First-principles data

PW91 predicts that ordered HgS0.5Te0.5 (space group R-3m, #166) (P = 3 GPa) (remark: doubtful: it includes the strain energy of another functional's geometry) has an enthalpy relative to the P4/nmm structure of 6.57 meV/atom.